First-principles data

GGA-PBE predicts that a neutral La interstitial in La5Bi3 (P63/mcm) (32-atom cell, La-rich) has an energy of formation of 1.67 eV.